Computed values

one iridium atom incorporated on the aluminum sublattice of NiAl at 2.1 Å below the Al/Ni-terminated (110) face | RPBE on rescaled rev-vdW-DF2 geometries (remark: the same calculation in rev-vdW-DF2 missed its lab check on pure metals) | substitution energy of Ir for Al relative to bulk Ir and bulk Al: 1.23 eV | energy change on moving the impurity to this site from an equivalent site 4.2 Å below the surface: -0.07 eV
hydrogenated amorphous silicon carbonitride (SiCN:H) with 21% H (modelled as Si46N32C26H28), reaction Si-C + HF → Si-F + H-C of one molecule with one Si-C bond, at one 2.03 Å bond picked for a low transition state, with the attacked Si bonded to 2 N and 2 C, and the leaving C to 4 Si at angles of 112°, 121° and 131° to the bond, in the product | r²SCAN+rVV10 (remark: the glass is a bond-switching model) | Bader atomic charge Q of the attacked silicon centre: 3.03 e | QTAIM charge of the leaving C atom: -1.92 e | net Bader charge on the reacting molecule's F: -0.88 e | net atomic charge of the transferred H from Bader analysis: -0.07 e
amorphous InGaZnO4 with 6.9 OH groups/nm², surface Ga atom (bonded to 3 O, and to O of the adsorbate; 1.3 Å below the adsorbate-free surface's top heavy atom) beside reacted hexafluoroacetylacetone (enol) (split into C5HF6O2 (on Ga) and H (on O)), surface coverage 0.86 nm⁻² | r²SCAN+rVV10 (remark: one small patch, and a learned potential made the glass; the surface is metastable, as it has a lower form; other products may be lower) | minimum bond distance r_min(Ga–O): 1.81 Å | d_max(Ga–O): 1.86 Å | Ga–O bond length to the adsorbate: 1.94 Å
the reaction CH2CHCHCH* → CHCHCHCH* + H* on Mo(110) | rev-vdW-DF2 | dTS(C-H), breaking bond: 1.54 Å | TS imaginary mode frequency with a frozen slab (absolute value): 1009 cm-1 | q_Bader(ads) at the TS: -1.51 e | change in forward activation energy on including zero-point energy: -0.13 eV
Al0.67Sc0.33N in the flat-layer P6_3/mmc-type hexagonal structure (planarity imposed), 16.7% of cation sites occupied by B, zero pressure, one Al24Sc16B8N48 SQS | r²SCAN+rVV10 | effective coordination number of N: 2.7 | average bond distance of N to its bonded neighbors: 1.761 Å
gas-phase dissociation P(vinyl) → P + C2H3 | r²SCAN-D4//ωB97X-D3(BJ) (remark: not checked against measurements) | ΔE_diss(0 K): 3.48 eV
Ru in P63/mmc, free-standing 0.44 nm diameter [2-1-10] nanowire, 3 atoms per repeat, 300 K, current along the wire | r2SCAN (remark: not checked against measurements; magnetic here, unlike the bulk, perhaps spuriously) | ballistic quantum conductance at ΔEF = -0.2 eV: 3.36 G₀ | ballistic quantum conductance at ΔEF = -0.1 eV: 3.42 G₀ | ballistic quantum conductance at ΔEF = +0.1 eV: 4.23 G₀ | ballistic quantum conductance at ΔEF = +0.2 eV: 4.51 G₀
5-layer stack of GaS in AbbA BccB AbbA BccB AbbA stacking, site order: bottom to top, uppercase = anion | LDA (remark: not checked against measurements) | a (constrained to the monolayer lattice constant aML): 3.532 Å | potential step (top vacuum minus bottom vacuum): 0.0 mV | 2D polarization Pz (+z upward, normal to the layers): 0.000 pC/m
amorphous HfO2 with 6.7 OH/nm², reaction [C4H7O2]* + HfCp(NMe2)3 → NMe2* + [C4H7O2]Hf(C5H5)(NMe2)2* (HfCp(NMe2)3 = (cyclopentadienyl)tris(dimethylamido)hafnium) at a full inhibitor layer of butanoic acid (bound by nPrCOOH + OH* → C4H7O2* + H2O; 5.0 per nm²), simulation cell cross-section 1.19 nm² | r²SCAN+rVV10 (remark: not checked against measurements; from a constrained structure, not a true saddle; one patch of a glass that a learned potential made) | saddle-point energy relative to the isolated reactants: 3.23 eV | activation energy from the adsorbed state: 4.01 eV
bare TiN(100), (1-ethyl-1,4-cyclohexadiene)(ethylbenzene)ruthenium adsorbed on a full inhibitor layer of bis(dimethylamino)dimethylsilane (bound by SiMe2(NMe2)2 → SiC4H12N* + C2H6N*; 1.1 per nm²), less one molecule per cell,, 1.78 nm² cell, gas at 10 Pa | transition-state theory on optB88-vdW//r²SCAN+rVV10 (remark: not checked against measurements; with estimated vibrations) | log10 of the equilibrium site occupancy (fraction of sites) by the intact molecule at 250 °C, neglecting reactions: -1.5
neutral Si–O bond hydrolysis in Si(OSiH3)(OH)F–OSiH3 (SiO2 cluster model) in water, pure water, 3 explicit water molecules added, associative alternative to the lowest pathway identified | ωB97M-V/SMD//B3LYP-D4 (remark: this method missed its lab check) | free energy of activation ΔG_act (25 °C, max. rise from reactants or any prior minimum): 64.5 kJ/mol
MoO2* decomposition to MoO* + O* over Mo/N-terminated β-Mo2N(001) | r²SCAN+rVV10//rev-vdW-DF2 (remark: the same calculation in rev-vdW-DF2 missed its lab check) | activation energy (Ea) relative to the adsorbed reactant state: 1.99 eV
low quartz (SiO2), vanadium-on-Si substitution, charge 0, spin 1/2, about C2 symmetry, nucleus: O with 2 Si at 1.61 to 1.62 Å, 3.55 Å from the atom with the most spin, mean of 2 alike | HSE06 | ¹⁷O Fermi contact term: -0.84 MHz | anisotropic ¹⁷O hyperfine coupling constant b (A∥ = a + 2b): -0.29 MHz | e²qQ/h for ¹⁷O: -5.47 MHz | η_EFG: 0.17 | spin density integrated over the atom's Voronoi cell: 0.000 electrons
bulk crystalline ZnF2 in P42/mnm, etch reaction ZnF2(s) + pyridine(g) → ZnF2(py)(g) (py = pyridine) | HSE06-D3(BJ)//r²SCAN+rVV10 (remark: only r2SCAN+rVV10 has a lab check's verdict) | overall reaction energy per atom removed: 1.45 eV
hydroxylated monoclinic ZrO2 (-111) facet with 4.5 μ-OH groups per nm², Br atom (bonded to Zr of the surface; accepting 2 H bonds from O) of reacted HBr (split into Br (on Zr) and H (on O)), surface coverage 0.75 nm⁻² | r²SCAN+rVV10 (remark: other products may be lower) | Br(adsorbate)-Zr(surface) bond distance: 2.79 Å | length of the shortest hydrogen bond accepted from O (H to acceptor): 2.29 Å | height above the topmost non-hydrogen atom of the adsorbate-free surface: 1.1 Å
reaction of the Cl⁻ anion with Al(OH)2(H2O)–OAl(OH)2(H2O) (model compound for Al2O3) that cleaves the Al–O linkage in water, 3 additional explicit waters, etchant concentration 1 mol/L, via initial coordination of the entering group to the metal | ωB97M-V/C-PCM//B3LYP-D4 (remark: this method missed its lab check; includes the metal's uptake of water; the metal may hold too few waters; forms with a further bridge, which can be much lower, were left out) | ΔG of the reactant complex vs. separated reactants (25 °C): -14.2 kJ/mol | Gibbs energy of activation Δ‡G for TS1 measured from the isolated reactants (formation of the Al-Cl bond, 25 °C): -5.7 kJ/mol | Gibbs free energy of the intermediate (bond intact, new non-water ligand on the metal) relative to the separated reactants at 25 °C: -0.6 kJ/mol | free energy of the second transition state (Al–O bond breaking) relative to the isolated reactants at 25 °C: 23.1 kJ/mol | ΔGPC relative to isolated reactants (T = 25 °C): 14.3 kJ/mol